DFT results

At the PBEsol level, the (1 0 0) surface of monoclinic Ga2InP3 (C2) (17.7 Å thin film) shows an E_vac − E_VBM of 5.19 eV. According to HSE06, orthorhombic SnCdPAs (I212121) has a m_h* (harmonic average over directions) of 0.121 m_0. At the HSE06 level, S substituting for As in In5N2PAs2 (Cm) (1 in 6) shows a substitution energy of -0.53 eV. At the rVV10 level, rhombohedral HfSeH2 (R-3m) shows a computed band-gap energy of 0.70 eV. According to rVV10, a sheet of Sb4STe5 (Cm) (2 layers) has a cleavage energy E_cl of 0.43 J m⁻². At the HISS level, the (1 1 0) surface of tetragonal CuRuNb (I4mm) (6.8 Å thin film) (remark: doubtful: it includes the strain energy of another functional's geometry) shows a surface energy per unit area of 2.55 J m⁻². According to PBEsol, a (010) surface slab of ZnHf2Si (approximately 9 Å thick, indexed in the unit cell of the ordered structure) has a N(E) within ~0.2 eV of E_F of 0.852 states/eV per atom. At the HSE06 level, a neutral N interstitial defect in tetragonal PdNb8 (I4/mmm) (27-atom supercell) shows a N(E) within ~0.4 eV of E_F of 0.658 states/eV per atom.